Calculated properties

* cubic Ti4O3N (space group Pm-3m, cubic): DFT (r2SCAN) net magnetization 0.03 μ_B/atom